With r2SCAN+rVV10, we obtain for a surface Hf atom (bonded to 4 F and O, and to C of the adsorbate; 0.2 Å below the adsorbate-free surface's top heavy atom) beside reacted InMe3 (split into C2H6In (on F) and CH3 (on Hf)) on fluorinated monoclinic HfO2(-111), with 18.3 F per nm² (coverage 0.76 per nm²) (remark: the surface is metastable, as it has a lower form; other products may be lower) a Hf-F bond length (min) of 1.89 Å, a longest Hf–F bond length of 2.26 Å, an internuclear distance of the hafnium-oxygen bond of 2.10 Å and a surface–adsorbate Hf–C bond length of 2.19 Å.

With r2SCAN+rVV10, we obtain for a Hf atom (bonded to 4 F, and to Mo of the surface) of intact adsorbed HfF4 on adsorbate-free Mo (110) facet (at a coverage of 0.89/nm²) a Hf-F bond length (min) of 1.90 Å, a longest Hf–F bond length of 2.04 Å, a Hf(adsorbate)-Mo(surface) bond distance of 2.80 Å and a height along the surface normal, measured from the adsorbate-free slab's topmost heavy atom of 2.4 Å.

With r2SCAN+rVV10, we obtain for a Hf atom (bonded to 4 F, and to 2 O of the surface) of intact adsorbed HfF4 on a-SiO2 with OH coverage of 4.1 nm⁻² (at a coverage of 0.69/nm²) (remark: one small patch, and a learned potential made the glass; the surface is metastable, as it has a lower form) a Hf-F bond length (min) of 1.89 Å, a longest Hf–F bond length of 2.00 Å, a shortest Hf–O bond length to the surface of 2.29 Å, a length of the longest bond from hafnium to surface oxygen of 2.35 Å and a height along the surface normal, measured from the adsorbate-free slab's topmost heavy atom of 1.3 Å.